DFT results

Crystal & Case & Theory & Remark & d$_{TS}$(Nb-C), breaking bond [angstrom] & Magnitude of the imaginary vibrational wavenumber at the saddle point, slab kept rigid [cm^-1] & net atomic Bader charges summed over the adsorbate in the transition state [e] & Zero-point energy contribution to the forward activation barrier [eV] \\
\hline
Nb(CH$_{3}$)* → Nb* + CH$_{3}$* step on a NbSi$_{2}$(10-12) surface terminated by Si and precovered with 9.8 Si atoms per nm² & surface cell area 1.53 nm² & rev-vdW-DF2 & the surface itself rearranges & 3.11 & 90 & 0.16 & 0.06 \\